DFT results

Cmcm NiB(010)/Ia3̄ Dy₂O₃(110) stack by r²SCAN+rVV10 -> shortest distance across the interface 1.93 Å, interface dipole potential 1.92 eV
Pnma Ni₂Si(100)/Pbca ZnAs(100) stack by r²SCAN+rVV10 -> shortest distance across the interface 2.28 Å, interface dipole potential -0.712 eV
I4̄ ZnIn₂Se₄(100)/I4̄2m Cu₂HgGeS₄(001) stack by r²SCAN+rVV10 -> work of separation 0.331 J m-2, shortest distance across the interface 2.48 Å, interface dipole potential -0.475 eV
P4₁2₁2 Ti₅Si₄(001)/I4/mmm Ba₂SnO₄(001) stack by r²SCAN+rVV10 -> shortest distance across the interface 1.71 Å, interface dipole potential 2.76 eV